DFT results

GGA-PBEsol run on Ta2V4CN2 (C2) finished: energy of formation = -0.89 eV/atom
HSE06 run on TaNbMn (Imma) (remark: doubtful) finished: volume = 16.9 Å³/atom
HSE06 run on Cd2Sn2SSe3 (P3m1) finished: energy of formation = -0.45 eV/atom
rVV10 run on Au2InGaSeTe3 (P1), at 6 GPa finished: calculated band gap = 0.36 eV
r2SCAN+SOC run on Pt3RhCu2Al6 (I4mm) (remark: doubtful: the cell and its end members may not have kept one structure) finished: energy of mixing from Rh2CuAl3 and Pt2CuAl3 in the P4/mmm structure = 5.333 meV/atom
HSE06 run on HfScAu8Zn2 (P-1), at 3 GPa finished: volume = 17.2 Å³/atom
r²SCAN run on AgBi3O6 (P2/m) finished: lowest optical phonon at the zone centre (negative if imaginary) = 31.27 cm⁻¹
r²SCAN run on BeCu2PbSe4 (I-42m), on the lattice of BeCu2GeSe4 finished: calculated band gap = 0.00 eV
HISS+SOC run on In5N2PAs2 (Cm) finished: mean electron mass = 0.05 m_e
r²SCAN run on MgRh2PtB (P4/mmm) finished: energy of formation = -0.50 eV/atom
r²SCAN run on Sr2CuZn (R3m), +2.4% uniaxial strain along [11-20] finished: lattice constant c = 23.84 Å, density = 3.825 g/cm³, mean distance to the nearest neighbour = 2.854 Å, shortest distance from Zn to its first shell of neighbours = 2.500 Å, longest distance from Zn to its first shell of neighbours = 2.544 Å, mean transverse strain = -0.869 %
HSE06 run on CaCrMnP2 (I-4m2), +3% biaxial strain in the (100) plane finished: density of states within about 0.2 eV of the Fermi level = 0.329 states/eV per atom, spin polarisation near the Fermi level = 22.32 %, largest spin moment on one atom = 3.908 μB, energy relative to the unstrained cell = 9.229 meV/atom, mean in-plane stress, positive in tension = 2.683 GPa